DFT results

When CHNC(a) → CH(a) + CN(a) on the molybdenum (111) surface is calculated with RPBE//rev-vdW-DF2, the activation energy (Ea) relative to the adsorbed reactant state is 0.83 eV. We ran r2SCAN+rVV10//rev-vdW-DF2 on the reaction Ru(acac)3* → Ru(CH3C(O)CHC(CH2)O)(acac)2* + H* on Ru(0001) precovered with 5.0 H per nm² (1.59 nm² cell, acac: acetylacetonate) (remark: the same calculation in rev-vdW-DF2 missed its lab check on clean surfaces' barriers; the search may have missed a lower arrangement of the layer) and found that its activation energy (Ea) relative to the adsorbed reactant state is 0.07 eV and its change in apparent activation energy relative to the clean surface, both measured from the gas phase is 0.27 eV.